Task: estimate the LC-ωPBE-D3(BJ)/SMD//B3LYP-D4 result for aqueous germanium–hydrogen bond oxidation in the Ge(SiH₃)₂(OH)–H cluster model of SiGe with H₂O₂ as the oxidant (+3 explicit H2O, 1 M etchant, 1-step oxidation, alternative to the lowest route found) (remark: this method missed its lab check; ωB97M-V's barriers for Ge and SiGe are far above those from measured etch rates).
Answer: activation free energy at 25 °C (largest rise from the reactants or any earlier minimum) 178.2 kJ/mol

Task: estimate the LC-ωPBE-D3(BJ)/SMD//B3LYP-D4 result for aqueous silicon–carbon bond hydrolysis facilitated by 1,2-diaminoethane in the Si(OH)F₂–CH₃ cluster representing a low-κ organosilicate (plus 3 explicit H2O, etchant conc. 1 M, proceeding associatively) (remark: this method missed its lab check).
Answer: activation free energy at 25 °C (largest rise from the reactants or any earlier minimum) 143.6 kJ/mol and log10 of the Eyring rate constant per bond (s⁻¹) at 25 °C and 1 M etchant -12.4

Q: What does r2SCAN-D4/SMD//B3LYP-D4 give for the silicon nitride wet-etch step in which aqueous F⁻ with NH₄⁺ breaks the Si-N bond of the model cluster Si(NH₂)(OH)₂-N(SiH₃)₂ (associative route in 1 M pre-associated etchant with 3 extra explicit solvent waters, an alternative to the lowest-lying route located) (remark: this method missed its lab check; ωB97M-V's Si-N barriers are far below those from measured etch rates)?
A: The activation free energy at 25 °C (largest rise from the reactants or any earlier minimum) is 54.1 kJ/mol.

Task: estimate the r2SCAN-D4/SMD//B3LYP-D4 result for the silicon nitride wet-etch step in which aqueous F⁻ with NH₄⁺ breaks the Si-N bond of the model cluster Si(NHSiH₃)(NH₂)₂-NHSiH₃ (3 extra explicit H2O, [preassociated etchant] = 1 M, associative mechanism) (remark: this method missed its lab check; probably overstates the barrier, as another protonated group would leave first; ωB97M-V's Si-N barriers are far below those from measured etch rates).
Answer: maximum Gibbs energy rise from the reactants or any on- or off-path minimum to a later transition state at 25 °C 50.3 kJ/mol and common logarithm of the transition-state theory (TST) rate per bond per second with 1 molar pre-associated etchant at 25 °C 4.0

Q: What does ωB97M-V/SMD//B3LYP-D4 give for the aqueous cleavage of the Al-O bond of Al(OH)2(H2O)-OSi(OH)3 (a cluster model of a silicate of Al) by H3PO4 (3 further explicit waters, etchant at 1 mol/L, an alternative to the lowest path found, a path on which the metal first binds the new group) (remark: this method missed its lab check; the metal has fewer neighbors than in many solids, so may react far more easily than its film; the metal may hold too few waters; ωB97M-V's barriers on metals are below measured ones; forms with a further bridge, which can be much lower, were left out)?
A: The activation free energy at 25 °C (largest rise from the reactants or any earlier minimum) is 45.9 kJ/mol.

Q: What does PBE0-D3(BJ)/SMD//B3LYP-D4 give for hydrolytic cleavage of the silicon–oxygen bond of the low-k organosilicate model compound Si(CH₃)F₂-OSiH₃ by H₃O⁺ in aqueous acid (microsolvated by 3 additional waters, etchant at 1 mol L⁻¹, second alternative to the lowest-energy path found, associative mechanism) (remark: this method missed its lab check; probably too high, as the hydronium must stay beside the bond)?
A: The activation free energy at 25 °C (largest rise from the reactants or any earlier minimum) is 99.4 kJ/mol.

Q: What does r2SCAN-D4/SMD//B3LYP-D4 give for the aqueous oxidation of the Si-H bond of SiH(GeH3)2-H (a cluster model of SiGe) by H2O2 with HCl (3 further explicit waters, etchant at 1 mol/L, its parts already together, one-step oxidation) (remark: this method missed its lab check)?
A: The activation free energy at 25 °C (largest rise from the reactants or any earlier minimum) is 86.5 kJ/mol and the common logarithm of the transition-state theory (TST) rate per bond per second with 1 molar pre-associated etchant at 25 °C is -2.4.

Task: estimate the ωB97M-V/C-PCM//B3LYP-D4 result for the aqueous cleavage of the Si-N bond of Si(NH2)3-NH2 (a cluster model of silicon nitride) by H3PO4 (4 further explicit waters, etchant at 1 mol/L, an alternative to the lowest path found, associative path) (remark: this method missed its lab check; rough, as a constrained structure stands in for a saddle; ωB97M-V's Si-N barriers are far below those from measured etch rates).
Answer: activation free energy at 25 °C (largest rise from the reactants or any earlier minimum) 56.8 kJ/mol

Q: What does r2SCAN-D4/SMD//B3LYP-D4 give for Ge–N bond scission in GeF₃-NH₂ (oxidized Ge nitride surface cluster) by aqueous H₂O₂ with retention of the O–O bond (3 additional explicit waters, etchant concentration 1 mol/L, associative mechanism, alternative to the lowest-energy path located) (remark: this method missed its lab check; rough, as a constrained structure stands in for a saddle; a structure keeps a stray imaginary mode)?
A: The activation free energy at 25 °C (largest rise from the reactants or any earlier minimum) is 77.5 kJ/mol.

Q: What does LC-ωPBE-D3(BJ)/SMD//B3LYP-D4 give for oxidation of the Si-H bond of Si(SiH₃)₂F-H by H₂O₂ in HCl-containing aqueous solution, Si(SiH₃)₂F-H modelling Si (3 additional explicit water molecules, 1 M preassociated etchant, stepwise oxidation) (remark: this method missed its lab check)?
A: The activation free energy at 25 °C (largest rise from the reactants or any earlier minimum) is 132.6 kJ/mol and the common logarithm of the transition-state theory (TST) rate per bond per second with 1 molar pre-associated etchant at 25 °C is -10.4.

Q: What does ωB97M-V/SMD//B3LYP-D4 give for the breaking of the Nb-O bond in a cluster model of Nb₂O₅, NbO(OH)₂-ONbO(OH)₂, by HF with H₃O⁺ participation in the aqueous phase (3 extra explicit H2O, [etchant] = 1 M (pre-associated), not the lowest path found, metal first coordinates the incoming group) (remark: this method missed its lab check; rough, as a constrained structure stands in for a saddle; a structure keeps a stray imaginary mode; the metal has fewer neighbors than in many solids, so may react far more easily than its film; the metal may hold too few waters; ωB97M-V's barriers on metals are below measured ones; forms with a further bridge, which can be much lower, were left out)?
A: The activation free energy at 25 °C (largest rise from the reactants or any earlier minimum) is 41.5 kJ/mol.

Q: What does ωB97M-V/SMD//B3LYP-D4 give for H₃PO₄ attack on the Si-O bond of Si((CH₂)₃NH₂)(OH)₂-OSiH₃ in water (cluster model of a low-k dielectric or a silane monolayer) (plus 3 explicit H2O, etchant conc. 1 M, proceeding associatively) (remark: this method missed its lab check)?
A: The activation free energy at 25 °C (largest rise from the reactants or any earlier minimum) is 54.4 kJ/mol, the log10 of the Eyring rate constant per bond (s⁻¹) at 25 °C and 1 M etchant is 3.3 and the Eyring log(k2/M⁻¹ s⁻¹) per bond at 25 °C and infinite dilution is 7.2.